rigid-ion Morse (force field) run on beta-Li₅AlO₄(0 1 0) surface, d_slab = 9.6 Å finished: surface energy γ = 1.02 J m-2
SevenNet-0 (machine-learned potential) run on ordered AlAs₀.₅Sb₀.₅ [P4̄m2], neutral Al monovacancy (V_Al), relative to the pure elements, supercell of 32 atoms finished: E_f = 1.45 eV
PBE run on TaWS4 [P-6m2], neutral W vacancy, 24-atom cell, from the pure elements (remark: doubtful: it includes the strain energy of another functional's geometry) finished: E_f = 6.09 eV
PBE run on ordered AlP₀.₅Sb₀.₅(112̄0) surface [R3m], d_slab = 8.2 Å finished: computed energy gap = 0.91 eV